Computed values

the reaction NiCl2* + H* → NiCl* + HCl* on Al-terminated NiAl(100) by optB88-vdW//rev-vdW-DF2 (remark: the same calculation in rev-vdW-DF2 missed its lab check; freeing the products takes more than this barrier; only an estimate, as no saddle converged; a reactant or product has no intact minimum) => Ea relative to separately adsorbed reactants 2.19 eV
calcium difluoride (Fm-3m, #225), sodium at the calcium position (Na_Ca), net magnetization 2 μB (q = +1), 1 μB (q = 0) by DD-r²SCAN (remark: the carrier changes its orbital on the way; one vibration describes it poorly; such barriers missed their lab check, and real ones can be far lower) => hole capture barrier from Marcus theory (initial charge state 0) 0.02 eV
amorphous GeSe2 network, one H2 molecule, at the bottleneck of one simulation cell, centered 2.29 Å from the nearest atom of the unperturbed glass, shortest guest–host contact H···Se 2.49 Å by transition-state theory on r²SCAN+rVV10 (remark: not checked against measurements; a learned potential made the glass; uncertain by an order of magnitude or more; a real film may be far more permeable) => cell-specific log10 permeability (mol/(m s Pa), dilute gas, T = 25 °C) -21.2, cell-specific log10 permeability (mol/(m s Pa), dilute gas, T = 200 °C) -18.1, cell-specific log10 permeability (mol/(m s Pa), dilute gas, T = 400 °C) -16.5
hydroxylated bixbyite In2O3(111) surface with 3.4 bridging OH groups per nm², C atom (in C4H10Ga; bonded to 2 H, C and Ga; C-C 1.53 Å, C-Ga 1.97 Å) of the adsorbed product of the step O-H* + GaEt3 → O-GaEt2* + C2H6, coverage = 0.56/nm2 by PBEsol ΔSCF on r²SCAN+rVV10 geometries (remark: its lab check passed, but had no case like this; the product may have lower forms) => EB(C 1s) (adsorbate-free surface E_vac = 0, calibrated to one experimental line) 287.87 eV
H2O adsorbed on Mo(110) precovered with 2.9 (CH3)3CN per nm², 1.75 nm² cell by r²SCAN+rVV10//rev-vdW-DF2 (remark: the same calculation in rev-vdW-DF2 missed its lab check on clean surfaces) => adsorption energy E_ads (negative = bound) -0.57 eV
germanium (Fd-3m, #227), (1 0 0) face, 19.9 Å thick slab, relaxed (1×1) surface, cleaved between atomic layers 1.42 Å apart, Ge atom 1.19 Å below the topmost atom by DFT-r2SCAN => vertical shift from the bulk lattice site (positive towards the vacuum) 0.06 Å, magnitude of the lateral shift from the unrelaxed bulk position 0.00 Å, Bader charge -0.16 e, d_min(Ge-Ge) 2.464 Å
CH3CHI adsorbed on Ru(0001) precovered with 1.9 (Cp) per nm², 1.59 nm² cell by optB88-vdW//rev-vdW-DF2 (remark: the same calculation in rev-vdW-DF2 missed its lab check on clean surfaces; an adsorbed state may be short-lived; the clean surface's cell may differ in width) => change in adsorbate binding energy from the clean surface (positive = weakened, negative = strengthened) -0.01 eV
rock-salt magnesium monoxide, complex of gallium at the magnesium position and a hydrogen interstitial (Ga_Mg–H_i), charge -1, spin 1/2, about C3v symmetry, nucleus: Mg with 6 O at 2.01 to 2.12 Å, 4.29 Å from the atom with the most spin, mean of 3 alike by DD-PBE0 on HSE06 geometries (remark: this charge is never the stable one; the isotropic part lacks core polarization) => isotropic HFCC of magnesium-25 -6.73 MHz, b(²⁵Mg) = (A∥ − a)/2 -0.41 MHz
pristine Cu2O(111), N atom (in C8H21N2Si; bonded to H, C and Si; donating an H bond to O) of reacted SiH2(NHtBu)2 (split into C8H21N2Si (on Cu and O) and OH (with O from the slab, with no bond to the surface)), coverage = 0.81/nm2 by r²SCAN ΔSCF on r²SCAN+rVV10 geometries (remark: not checked against measurements; another termination may be more stable; the surface is metastable, as it has a lower form; includes a rearrangement of the slab; other products may be lower) => core-level N 1s binding-energy shift (relative to N bonded to H, C and Si in gaseous SiH2(NHtBu)2) 0.01 eV, initial-state part of the N 1s shift (relative to N bonded to H, C and Si in gaseous SiH2(NHtBu)2) 1.52 eV, final-state (screening) part of the N 1s shift (relative to N bonded to H, C and Si in gaseous SiH2(NHtBu)2) -1.51 eV
ordered AlSb0.5As0.5 (P-4m2, #115), molybdenum interstitial (Mo_i), alloy with ordered site occupancies by DD-RSH-CAM (remark: a lower state may be missing; spin-orbit coupling matters here, and is left out; less sure for a partly filled d or f shell; this method missed its lab check) => (+1/0) thermodynamic transition level above the valence band edge 0.91 eV, (+1/0) thermodynamic transition level below the conduction band edge 0.51 eV
Si2N2O (Cmc21), Mn on Si's site, charge -1, spin 2, about C1 symmetry, nucleus: Mn with 1 O at 1.81 Å and 3 N at 1.87 to 1.96 Å, part of the defect and with the most spin by DD-PBE0 on HSE06 geometries (remark: transition-metal guests' couplings missed their lab check; the orbital term is left out, and may be large) => isotropic hyperfine constant a of ⁵⁵Mn -116 MHz, A_aniso(⁵⁵Mn) (A∥ = A_iso + 2A_aniso) -24.1 MHz
amorphous multicomponent oxide with In, Ga and Zn cations in a mole ratio of 3:2:1, Ga atom (neighbours O at 1.90, 1.94, 1.96 and 1.97 Å; nearest metal In at 2.94 Å; 1.96 Å from the defect) at an O vacancy with one H 2.8 Å away (charge 0; as H on metal; the missing O was bonded to 1 In, 1 Ga and 2 Zn; the metals nearest to the vacant site are Ga at 2.0 Å, In at 2.0 Å, Zn at 2.2 Å, Zn at 2.5 Å and In at 3.6 Å) by LAK on r²SCAN geometries (remark: a learned potential made the glass; it may ionize in a larger cell; this form is never the stable one in HSE06) => l = 0 component of the spin population in the atom's PAW augmentation sphere 0.039 electrons, on-site p spin magnetisation within the PAW radius 0.039 electrons, net spin of d character in the atom's projector augmented-wave sphere 0.012 electrons
indium gallium zinc oxide (P2/m, #10), rhenium at the gallium position (Re_Ga), Ga and Zn ordered in rows, charge +2, spin 1, about Cs symmetry, nucleus: O with 1 Re at 1.81 Å and 2 Zn at 2.08 Å, 1.81 Å from the atom with the most spin by r²SCAN on HSE06 geometries (remark: in a test radical the isotropic part was over 25% off the all-electron value) => Fermi contact hyperfine coupling a_iso of ¹⁷O -7.69 MHz, electron–nuclear dipolar coupling constant T for ¹⁷O (A∥ = A_iso + 2T) -10.2 MHz
Ti(CH3)Cl3* → TiCl3* + CH3* on H-precovered, Al-terminated Al3Ti(110) (17.1 H/nm²), supercell area of 1.4 nm² by optB88-vdW//rev-vdW-DF2 (remark: the same calculation in rev-vdW-DF2 missed its lab check on clean surfaces' barriers; the saddle has no imaginary mode on a rigid slab; the layer rearranges into a higher form than its reference, and a lower one may exist; the search may have missed a lower arrangement of the layer; it binds differently on the clean surface) => difference in gas-referenced transition-state energy between the covered and clean surfaces (covered − clean) 0.65 eV
TS2 for the aqueous HO2⁻ oxidation of the Si-Ge bond in the SiH2(GeH3)-GeH3 cluster model of SiGe, 6 further explicit waters, etchant at 1 mol/L, multistep oxidation; at this point: Ge-O forms, Si-Ge breaks, O-O breaks and H transfer by ωB97M-V/SMD//B3LYP-D4 => Si(central)–Ge(leaving) Wiberg index 0.54, IAO charge on the central Si atom 0.67 e, IAO atomic charge on the departing Ge atom 0.04 e
amorphous multicomponent oxide with In, Ga and Zn cations in a mole ratio of 4:2:3, O atom (neighbours Ga at 1.93 Å (which has 5 O), In at 2.12 Å (6 O), In at 2.27 Å (5 O), Zn at 2.31 Å (4 O); 2.5 Å from the defect) at an O vacancy with one H 2.8 Å away (charge -1; as H on metal; the missing O was bonded to 3 In; the metals nearest to the vacant site are In at 1.9 Å, In at 2.0 Å, In at 2.5 Å, In at 3.1 Å and In at 3.2 Å) by LAK ΔSCF on r²SCAN geometries (remark: not checked against measurements; a learned potential made the glass; metals trap two of the electrons, and in HSE06 such forms are almost never as stable as charge +1; without the cell's charged background, about 0.2 eV higher per unit of positive charge) => O 1s core-level binding energy shift relative to the O average in the defect-free film -0.51 eV
non-polar orthorhombic (Pbcn) HfO2 with N on 3.12% of the anion sites and F on 3.12% of the anion sites, relaxed lattice, Hf32O60N2F2 simulation cell by HSE06 on r²SCAN+rVV10 geometries (remark: not checked against measurements) => energy referenced to the polar Pca21 structure 22.1 meV per formula unit
reactant complex of the gas-phase oxidative addition Ir(hfac)(CO) + CH3CH2I → Ir(C2H5)(hfac)I(CO), singlet; hfac: hexafluoroacetylacetonate by r²SCAN-D4//ωB97X-D3(BJ) (remark: not checked against measurements) => enthalpy minus the summed enthalpies of the isolated reactants, all at 298 K -169.3 kJ mol⁻¹
nitrogen-containing SiO2 on the (110) surface of silicon, O atom (bonded to 2 Si at 1.62 Å with an angle of 128°; 3.1 Å from the defect's centre; 2.1 Å into the amorphous SiO2 from the interface) at an N dangling bond (backed by two Si) with O in place of the N (charge 0; 0.1 Å into the amorphous SiO2 from the interface) in a stack by r²SCAN ΔSCF on HSE06 geometries (remark: atoms' shifts narrowly missed their lab check; one small model of the interface) => O 1s core-level shift (CLS) referenced to the same atom in the defect-free cell -0.26 eV
amorphous multicomponent oxide with In, Ga and Zn cations in a mole ratio of 1:4:1, O atom (bonded to 1 In, 1 Ga and 1 Zn at 1.82 to 2.12 Å), undefected host, quenched structure no. 8 by LAK on r²SCAN geometries (remark: such values missed their lab check; a learned potential made the glass) => ¹⁷O QCC (C_Q) 4.85 MHz
gaseous ZnMe(NHtBu), name: (tert-butylamido)(methyl)zinc by binary-encounter-Bethe (BEB) theory on G0W0 levels//ωB97X-D3(BJ) (remark: not checked against measurements) => total ionisation cross section σ_ion for 70 eV electrons 20.3 Å², total ionisation cross section σ_ion for 100 eV electrons 20.0 Å², total ionisation cross section σ_ion for 200 eV electrons 16.4 Å², total ionisation cross section σ_ion for 500 eV electrons 10.1 Å², total ionisation cross section σ_ion for 1000 eV electrons 6.26 Å²
cubic BAs (F-43m), Be on B's site next to Si on As's site, charge 0, atom: As with 3 B at 2.05 to 2.09 Å and 1 Be at 2.11 Å, 2.1 Å from the defect by HSE06 ΔSCF on r²SCAN geometries (remark: such values missed their lab check; one k-point can split like atoms by about 0.3 eV) => ΔEB(As 3d) relative to the perfect crystal -0.61 eV
α-cristobalite SiO2(101) with a single-silanol density of 4.9 nm⁻², band of the rock of CH3 bonded to Si (mixed with the antisymmetric Si-C stretch of CH3 bonded to Si; the 2nd highest in wavenumber of 3 such; 2 modes per cell) at the reacting site before the step O-SiMe3* + SiH2(NEt2)2 → O-SiH2(NEt2)* + SiMe3(NEt2) (earlier: SiMe3(NMe2) binds at O-H and loses NMe2 as HNMe2), 1.6 nm² surface cell by rev-vdW-DF2 (remark: such values missed their lab check in r2SCAN+rVV10) => ω_harm (intensity-weighted mean) 747 1/cm
two-step iridium thermal ALD on an Ir(100) substrate with an Ir(hfacac)(CO)2–B2H6 pulse sequence, doses: 10 Pa for 2 s then 100 Pa for 10 s, with 5 s purges, hfac: hexafluoroacetylacetonate by a mean-field microkinetic model on optB88-vdW//rev-vdW-DF2 (worse than guessing on published processes) (remark: this model missed its lab check; the model has no sink for the precursor's carbon, so any that stays limits growth; saturation is unsure, as dense layers rebuild the surface; no growth of Ir, with solid B2O3 favoured; that may be false, as this functional puts deposition too far uphill) => net Ir atom uptake per ALD cycle at 100 °C 0.00 atoms/nm²
an O dangling bond (backed by two Al) with Cl in place of the O near the interface of amorphous Al2O3 on monolayer MoS2, 2.0 Å into the amorphous Al2O3 from interface 2 by HSE06+D3(BJ) (remark: one site in one model; not checked against measurements) => passivation reaction energy (negative if exothermic) exchanging atoms with Cl2 molecules and O2 molecules (Fermi level at mid-gap of monolayer MoS2) -0.73 eV
bare monoclinic ZrO2(-111), band of the antisymmetric deformation of CH3 bonded to N (mixed with the umbrella of CH3 bonded to N; the lower in wavenumber of 2 such; one mode per cell) at the reacting site after the step SiMe3(NMe2) → SiMe3* + NMe2*, 1.3 nm² cell by rev-vdW-DF2 (remark: not checked against measurements; the product may have lower forms) => per-cell infrared absorption intensity for light polarized normal to the surface 2.5 km/mol
amorphous multicomponent oxide with In, Ga and Zn cations in a mole ratio of 3:1:1, Ga atom (bonded to 4 O; 3.79 Å from the defect) at an O vacancy with one H 2.9 Å away (charge -1; as H on metal; the missing O was bonded to 2 In, 1 Ga and 1 Zn; the metals nearest to the vacant site are Ga at 1.4 Å, In at 2.0 Å, In at 2.2 Å, Zn at 2.4 Å and Ga at 3.2 Å) by HSE06 on r²SCAN geometries (remark: such values missed their lab check; a learned potential made the glass; the structure isn't a minimum in HSE06; it may ionize in a larger cell; metals trap two of the electrons, and in HSE06 such forms are almost never as stable as charge +1) => NQCC C_Q for Ga-71 -12.3 MHz
a single Re adatom at a B step (with a triangular microfacet) of Re(0001) by transition-state theory on r²SCAN+rVV10 (remark: this method missed its lab check on barriers; the prefactor is assumed, and may be tenfold off) => Γex per path for step descent at 25 °C 0.066 s⁻¹, Γex per path for step descent at 100 °C 35 s⁻¹, Γex per path for step descent at 250 °C 45000 s⁻¹, Γex per path for step descent at 400 °C 2.4e+06 s⁻¹
rutile GeO2 (P42/mnm) doped with Ce on 6.25% of the Ge sites (2.2×10²¹ cm⁻³), periodic array of neutral dopants, undoped r2SCAN lattice, site symmetry mmm, no SOC by TASK on r²SCAN geometries (remark: not checked against measurements) => calculated undoped band-gap energy Eg0 3.378 eV
a shorted capacitor of wurtzite AlN (0001) between Ru(0001) electrodes, 16 cation planes thick, hcp Ru strained to fit the film, abrupt single-domain model by RPBE on r²SCAN+rVV10 geometries (remark: the same calculation in HSE06 missed its lab check; sensitive to the k-mesh) => electron injection barrier at the electrode from which the polarization points away 2.62 eV, Schottky barrier for electrons ΦBn (P toward the contact) 2.78 eV, Schottky barrier for holes ΦBp (P away from the contact) 1.72 eV, φBp at the interface where P points from the film into the electrode 1.57 eV
diffusion of the pair of substitutional W and a vacancy on Ta sites along the (11-21) twin boundary in WC-type TaN by DFT-r2SCAN (remark: not checked against measurements; not relaxed in its magnetic state) => lowest-direction migration energy relative to bulk -1.71 eV, migration barrier in the easiest direction minus the bulk's, plus the segregation energy -2.81 eV
clean Pt(111), reaction W(CO)5* → W(CO)4* + CO* (further dissociation; following W(CO)6 → W(CO)5* + CO*; the grafted W is bonded to four Pt of the surface), 1.07 nm² supercell by r²SCAN+rVV10 (remark: its electronic state is in doubt) => Bader charge of reacting W (TS) 1.60 e, Bader charge of reacting C (TS) 1.01 e